Computed values

Formula & System & Method & Remark & Fraction of sites with stable charge state +1 [%] \\
\hline
O vacancy with one H inside, in amorphous InWO (cation ratio In:W = 5:1) & 12 sampled electron trap sites, E$_{F}$ at the CBM & HSE06 & a learned potential made the glass; not checked against measurements; single trapped electrons weren't searched, and may be lower in hybrids & 100 \\
hydrogen interstitial (H_i) in a-In-Sn-Zn-O with In:Sn:Zn = 3:1:2 & 18 sampled electron trap sites, E$_{F}$ at the CBM & r2SCAN & a learned potential made the glass; not checked against measurements & 100 \\